compound & symmetry & case & method & remark & result \\
\hline
the gas-phase dissociation GaCl2(OPh)⁺ → GaCl(OPh) + Cl⁺ & - & - & ωB97M-V//ωB97X-D3(BJ) & not checked against measurements & D(0 K) 8.98 eV \\
In-Ga-Zn oxide (amorphous, 2:1:1 metal atomic ratio) & - & H atom (neighbours In at 1.81 Å (which has 5 O), In at 2.11 Å (4 O); nearest O at 2.63 and 2.69 Å) at an O vacancy holding one H (charge 0; as H on metal; the missing O was bonded to 3 In and 1 Ga; nearest metals In at 1.8 Å, In at 2.4 Å, Ga at 2.5 Å, In at 3.5 Å and In at 3.6 Å) & LAK on r²SCAN geometries & not checked against measurements; a learned potential made the glass; this form is never the stable one in HSE06 & isotropic hyperfine coupling a_iso(¹H) 14.3 MHz; A_min(¹H) (hyperfine principal value of smallest magnitude) 13.1 MHz; intermediate-magnitude principal value of the ¹H hyperfine tensor 13.6 MHz; A_max(¹H) (hyperfine principal value of largest magnitude) 16.2 MHz \\
germanium & #227 & substitutional Ti on the Ge site at the (111) intrinsic stacking fault, defect charge of 0 & r²SCAN (VASP) & - & relaxation volume Ω_rel in the bulk-like region distant from the fault 7.1 Å3 \\
monoclinic hafnium oxide & #14 & Fe at the Hf position (FeHf), charge 0, spin 2, about C1 symmetry, nucleus: O with 1 Fe at 2.06 Å and 3 Hf at 2.17 to 2.42 Å, 2.06 Å from the atom with the most spin & HSE & the ground state is unsure & isotropic part of the ¹⁷O hyperfine tensor -4.98 MHz; anisotropic ¹⁷O hyperfine coupling constant b (A∥ = a + 2b) 1.48 MHz; quadrupolar coupling constant χ of oxygen-17 -4.08 MHz; EFG asymmetry parameter η 0.16; Voronoi spin population of the atom 0.002 electrons; net s-electron spin within the atom's projector augmented-wave sphere 0.002 electrons \\
solid Ni(C10H20N3S2)2 (C10H20N3S2 has SMILES CCN(CC)C(=S)N=C([S-])N(CC)CC) & - & molecular solid crystallizing in P-1, primitive cell containing 2 formula units & r²SCAN-D4//rev-vdW-DF2 & the same calculation in rev-vdW-DF2 missed its lab check on differences between like compounds & vibrationless sublimation energy Δ_subE at 0 K 200.6 kJ mol⁻¹; subl. enthalpy (298 K) 197.5 kJ mol⁻¹; ΔE_disp (D4 part of the static sublimation energy) 119.9 kJ mol⁻¹ \\
EtI adsorbed on Ru(0001), with a quarter layer of O in hcp hollows (2×2) & - & undissociated, 0.99 molecules/nm² & vdW-DF2 & not checked against measurements & E_ads (negative for stable adsorption) -0.88 eV \\
gaseous Ni(NH2) & - & name: amidonickel & binary-encounter-Bethe (BEB) theory on Hartree-Fock orbitals with an ωB97M-V threshold & not checked against measurements; Hartree-Fock's electronic state may differ from DFT's & total electron impact ionisation cross-section at 8 eV 0.0832 Å²; total electron impact ionisation cross-section at 10 eV 0.466 Å²; total electron impact ionisation cross-section at 12 eV 1.01 Å²; total electron impact ionisation cross-section at 15 eV 1.75 Å²; total electron impact ionisation cross-section at 20 eV 2.85 Å²; total electron impact ionisation cross-section at 30 eV 4.36 Å² \\
W (110), bare & - & reaction C5H13O2Si* + H2 → C5H14O2Si + H* at a full inhibitor layer of trimethoxy(propyl)silane (bound by Si(nPr)(OMe)3 → SiC5H13O2* + CH2O* + ½ H2; 2.0 per nm²), A = 1.48 nm², P = 10 Pa & transition-state theory on r²SCAN+rVV10 & this method missed its lab check on layers' densities and losses; a higher saddle may lie on the way; the reference surface relaxed to a lower form & log10 of the prefactor of the reaction from the adsorbed state in s⁻¹ at 250 °C 8.5; lg(k/s⁻¹) for the reaction starting from the adsorbed state, 250 °C 11.1; decadic logarithm of the reverse reaction rate constant, k in s⁻¹, at 250 °C 12.3; log10 of the reaction probability per surface collision at 250 °C -7.8 \\
iPrOH adsorbed on diamond(100)-(2×1), with one H on each dimer atom & - & coverage 0.99 per nm², intact & r²SCAN+rVV10 & not checked against measurements & E_ads (negative for stable adsorption) -0.32 eV \\
elementary step cyclo[CH(SiH2)CHCHCHCH]* → c-C5H5* + SiH2* on the silicon-terminated tetragonal MoSi2(112) surface & - & - & RPBE//rev-vdW-DF2 & the surface itself rearranges; no saddle, as the path falls straight to the products & barrier along the proposed path, relative to the adsorbed reactant 0.60 eV \\
reaction Me-amd* → CH3CNCH3* + CH3N* on Si-terminated IrSi(011) (axes b < a < c) & - & Me-amd: N,N'-dimethylacetamidinate & harmonic transition-state theory on RPBE//rev-vdW-DF2 & - & decadic logarithm of the forward rate coefficient in s⁻¹ at 200 °C -0.7; decadic logarithm of the forward rate coefficient in s⁻¹ at 300 °C 1.6; decadic logarithm of the forward rate coefficient in s⁻¹ at 400 °C 3.3; log10 of the backward rate constant in site⁻¹ s⁻¹ at 300 °C and unit coverages 8.6 \\
4H-SiC & P63mc & As on Si's site next to N on C's site, 4H polytype, charge +1, spin 1/2, on the hexagonal site of C and the quasi-cubic site of Si, about Cs symmetry, nucleus: Si with 4 C at 1.86 to 1.89 Å, 3.02 Å from the atom with the most spin, mean of 2 alike & r²SCAN on HSE06 geometries & - & Voronoi spin population of the atom 0.022 electrons \\
Ru/Ni(111) (single adatom, B step, triangular microfacet) & - & - & transition-state theory on RPBE & the same calculation in r2SCAN+rVV10 missed its lab check on barriers; the adatom is metastable, as it's lower once it enters or rearranges the surface & ledge-diffusion hop rate per path along the step bottom at 25 °C 69000 s⁻¹; ledge-diffusion hop rate per path along the step bottom at 100 °C 2.2e+06 s⁻¹; ledge-diffusion hop rate per path along the step bottom at 250 °C 1.1e+08 s⁻¹; ledge-diffusion hop rate per path along the step bottom at 400 °C 9.6e+08 s⁻¹ \\
Be-doped rutile TiO2 with 1 Be replacing Ti and 1 O vacancy per 8 formula units & - & lowest-energy arrangement identified, zero stress, space group P1, ideal rutile cell setting with a ≤ b & DFT-LDA & not checked against measurements & a-axis length 4.568 angstrom; b lattice parameter 4.588 angstrom; c 2.903 angstrom; volume per formula unit 30.41 Å3; largest absolute difference between a cell angle and 90° 1.7 deg \\
the second transition state in the aqueous cleavage of the In-N bond of InCl2(H2O)-NH2 (a cluster model of InN) by HCl & - & 3 further explicit waters, etchant at 1 mol/L, its parts already together, a path on which the metal first binds the new group; at this point: In-N breaks & ωB97M-V/SMD//B3LYP-D4 & - & Wiberg bond index of the In–N bond to the leaving group 0.09; intrinsic atomic orbital partial charge on the central indium atom 1.20 e; IAO partial charge of the leaving nitrogen atom -0.84 e \\
the gas-phase ligand exchange Ni(acac)2 + BH3 → NiH(acac) + BH2OC(CH3)(CHC(CH3)(O)) & - & acac: acetylacetonate & ωB97X-D3(BJ) & a ground state's spin is unsure & reacting Ni-O bond length in reactant 1 1.93 angstrom; BO_Mayer(Ni–O) of the reacting bond in reactant 1 1.03; Hirshfeld atomic charge on nickel in reactant 1 0.42 e \\